First-principles data

Crystal & Case & Method & Remark & Result \\
\hline
SiO$_{2}$(101) (α-cristobalite, 4.9 single silanols/nm²) & reaction O-SiH3* + iPrOH → O-SiH2(OiPr)* + H2 (co-reactant's ligand exchange; following O-H* + SiH3(NiPr2) → O-SiH3* + HNiPr2; the grafted Si is bonded to one O of the surface), 1.63 nm² cell & r2SCAN+rVV10 & - & calculated gap of the thin slab with its surface states (before the step) 6.60 eV; calculated gap of the thin slab with its surface states (at the transition state) 5.27 eV; calculated gap of the thin slab with its surface states (after the step, with any gaseous product gone) 6.16 eV \\
Ge(111) with a monolayer of H (one on each outermost Ge atom) & etch step (*Ge)GeH3 → *GeH + GeH2(g) (GeH2 leaving; once the site has reacted with 2 H2), 1.25 nm² cell & r2SCAN+rVV10 & its k-points omit Γ, so the gap may be too wide; the saddle covers only part of the step & calculated gap of the thin slab with its surface states (at the transition state) 1.16 eV \\